Computed values

Compound, Symmetry, Functional, E_form [eV atom⁻¹]
TiPdNiSi, "F-43m, #216", OFR2, -0.5